{"compound": "clean (110) surface of tungsten", "system": "reaction HfCl4 → HfCl3* + Cl* at a full inhibitor layer of (dimethylamino)trimethylsilane (bound by SiMe3(NMe2) → SiC5H14N* + ½ H2; 2.0 per nm²), less one molecule per cell,, at a gas pressure of 10 Pa, in a 1.48 nm² simulation cell", "method": "transition-state theory on rev-vdW-DF2//r2SCAN+rVV10", "remark": "not checked against measurements; with estimated vibrations", "Arrhenius activation energy E_a with the adsorbed state as initial state, T = 250 °C [eV]": 0.29, "lg(k/s⁻¹) for the reaction starting from the adsorbed state, 250 °C": 10.3, "lg(k_rev/s⁻¹), T = 250 °C": 12.0, "log10 of the forward rate per site in s⁻¹ at 250 °C, ignoring the reverse reaction": 4.1}
{"compound": "amorphous indium gallium zinc oxide with an atomic ratio of In:Ga:Zn = 1:3:6", "system": "In atom (bonded to 4 O and 1 H; to 5 O without the defect; 1.83 Å from the defect) at an O vacancy holding two H (charge 0; as two H on metals; the missing O was bonded to 1 In, 1 Ga and 1 Zn; nearest metals Ga at 2.2 Å, Zn at 2.2 Å, In at 2.3 Å, Zn at 3.3 Å and Zn at 3.5 Å)", "method": "LAK on r2SCAN geometries", "remark": "such values missed their lab check, which had only other elements; a learned potential made the glass", "¹¹⁵In C_Q [MHz]": 223}
{"compound": "gas-phase reaction In(acnac)3 → In(acnac)2 + acnac", "system": "acnac: 4-methylamino-3-penten-2-onato", "method": "a collision-limit estimate on PBE0-D3(BJ)", "remark": "not checked against measurements", "log10(k∞,max/s⁻¹) at 200 °C": -15.9, "log10(k∞,max/s⁻¹) at 300 °C": -9.3, "log10(k∞,max/s⁻¹) at 400 °C": -4.7}
{"compound": "the gas-phase ligand exchange Pt(CH2CHCH2)2 + Zn(C2H5)2 → Pt(CH2CHCH2)(C2H5) + Zn(CH2CHCH2)(C2H5)", "method": "ωB97X-D3(BJ)", "singlet TS entropy relative to isolated reactants (T = 298 K, p = 1 bar) [J/(mol K)]": -182.5, "change in zero-point energy on going from the free reactants to the singlet transition state [kJ mol⁻¹]": 1.2}
{"compound": "pristine ruthenium (0001) substrate", "system": "surface Ru atom (bonded to 9 Ru, and to C of the adsorbate; level with the adsorbate-free surface's top heavy atom) beside intact adsorbed CF3, adsorbed at an areal density of 0.99/nm²", "method": "PBEsol ΔSCF on r2SCAN+rVV10 geometries", "remark": "its lab check passed, but had no case like this", "Ru 3d5/2 core-level binding energy relative to E_F (calibrated against one experimental peak) [eV]": 279.76, "Ru 3d5/2 CLS relative to the substrate component [eV]": -0.23}
{"compound": "the aqueous cleavage of the Ge-Si bond of GeH(SiH3)F-SiH3 (a cluster model of SiGe) by water", "system": "3 further explicit waters, in pure water, associative path", "method": "ωB97M-V/SMD//B3LYP-D4", "remark": "this method missed its lab check; no saddle was found, so a constrained structure stands in for it", "Gibbs free energy change at 25 °C from the separated reactants to transition state 1 (Ge-O bond-forming step) [kJ mol⁻¹]": 24.0}
{"compound": "gaseous SnOCl", "system": "name: chlorooxotin", "method": "r2SCAN-D4//ωB97X-D3(BJ)", "remark": "not checked against measurements", "vertical IP [eV]": 10.05, "IE_ad (rearranged cation structure) [eV]": 8.86, "vertical electron affinity EA_v [eV]": 2.77, "EA (adiabatic) [eV]": 3.15, "anion vertical detachment energy [eV]": 3.39}
{"compound": "gaseous TiCp(NMe2)", "system": "name: (cyclopentadienyl)(dimethylamido)titanium", "method": "ωB97M-V//ωB97X-D3(BJ)", "remark": "not checked against measurements", "vertical IP [eV]": 5.86, "IE_ad (rearranged cation structure) [eV]": 5.62}